DFT results

r2SCAN+rVV10 gives orthorhombic Sr3SeS2 in Immm a splitting of the top two valence bands of 0.00 eV.